Computed values

compound & system & method & remark & log10 of the rate constant of crossing the barrier in s⁻¹ (100 °C) & log10 of the rate constant of crossing the barrier in s⁻¹ (200 °C) & log10 of the rate constant of crossing the barrier in s⁻¹ (300 °C) & log10 of the rate constant of crossing the barrier in s⁻¹ (400 °C) \\
\hline
hydroxylated monoclinic HfO2(-111), with 2.3 terminal OH and 2.3 bridging OH per nm² & reaction O-H* + O-GaMe2* → (O)2GaMe* + CH4 (later ligand exchange; following O-H* + GaMe3 → O-GaMe2* + CH4; the grafted Ga is bonded to one O and one OH of the surface), slab area 1.31 nm² per cell & transition-state theory on rev-vdW-DF2//r²SCAN+rVV10 & r2SCAN+rVV10 missed its lab check on barriers & -6.4 & -2.2 & 0.4 & 2.3 \\